First-principles data

Crystal  Theory  Remark  Energy of the defect at the boundary minus that of the same defect in bulk IrAl [eV]
diffusion of the pair of substitutional Mn and a vacancy on Al sites along the Σ5 (310)[001] symmetric tilt grain boundary in CsCl-type IrAl  DFT-r2SCAN  not checked against measurements  0.40